{"formula": "gas-phase reaction SiH3(SH) → SiH2 + H2S", "xc": "transition-state theory on ωB97M(2)//PBE0-D3(BJ)", "remark": "not checked against measurements; the saddle lies below the separated products", "common logarithm of the unimolecular rate coefficient in the high-pressure limit (s⁻¹), 200 °C": -16.3, "common logarithm of the unimolecular rate coefficient in the high-pressure limit (s⁻¹), 300 °C": -11.0, "common logarithm of the unimolecular rate coefficient in the high-pressure limit (s⁻¹), 400 °C": -7.3}
{"formula": "gas-phase reaction GeCl3(NiPr2) → GeHCl3 + iPrN=CMe2", "xc": "transition-state theory on CCSD(T)//PBE0-D3(BJ)", "remark": "not checked against measurements", "common logarithm of the unimolecular rate coefficient in the high-pressure limit (s⁻¹), 200 °C": -17.0, "common logarithm of the unimolecular rate coefficient in the high-pressure limit (s⁻¹), 300 °C": -11.7, "common logarithm of the unimolecular rate coefficient in the high-pressure limit (s⁻¹), 400 °C": -8.0}